1. hafnium zirconium selenide (HfZr3Se8) (space group P1): vdW-DF-cx calculated lowest direct band-gap energy E_dir 0.732 eV
2. tin silicide (SnSi7) (space group R3): TASK calculated lowest direct band-gap energy E_dir 0.234 eV
3. potassium lithium scandium chloride (K2LiScCl6) (space group Fm-3m): PBEsol calculated lowest direct band-gap energy E_dir 3.701 eV
4. SnO2, sheet, +2% uniaxial strain in its plane, at right angles to a shortest lattice vector, other dimensions held: HSE06 calculated lowest direct band-gap energy E_dir 4.842 eV
5. Ge2STe (space group Cm): PBE0@PBE calculated lowest direct band-gap energy E_dir 1.185 eV
6. K2CO3 (space group P63/mmc), +3% uniaxial strain along [0001]: PBE calculated lowest direct band-gap energy E_dir 3.174 eV
7. Sn2SiGeSe8, sheet, +1.2% biaxial strain in its plane: LDA calculated lowest direct band-gap energy E_dir 0.380 eV
8. Ge2SiN4 (space group Imma), started as Imma (form 1): HSE06@PBE calculated lowest direct band-gap energy E_dir 3.595 eV